crystal; space group; case; functional; remark; result; measured
TiAu₂; No. 139; under uniaxial strain of +2.4% in the [100] direction; r²SCAN; -; "c lattice constant 8.576 Å; D_calc 14.51 g/cm^3; mean NN distance 2.809 Å; minimum distance from Au to its nearest neighbors 2.809 Å; longest Au bond length in the first coordination shell 2.878 Å; mean strain normal to the load axis -1.230 %"; unstrained TiAu2 (I4/mmm): c = 8.514 Å
Al7As2Sb5; R3m; +1% uniaxial strain along [11-20]; HSE; without LO-TO splitting; highest Γ-point phonon frequency 369 cm^-1; -
Cu₂InGaSe₂S₂; No. 42; -; r²SCAN; without LO-TO splitting; highest Γ-point phonon frequency 329 cm^-1; -
MgYLu2O; P4/mmm; -; r²SCAN; -; mean atomic volume 21.3 Å³ per atom; -